First-principles data

| Formula | System | Functional | Calculated largest spacing between adjacent energy levels near the Fermi level [eV] | Calculated HOMO-LUMO gap [eV] | experimental value |
|---|---|---|---|---|---|
| stannite Cu₂ZnSnSe₄ | Hf_Sn, on 1 of 5 sublattice sites | hybrid DFT (HSE06) | 0.985 | 0.985 | undoped Cu2ZnSnSe4 (kesterite, I-4): band gap 1.0 eV (approximate value) |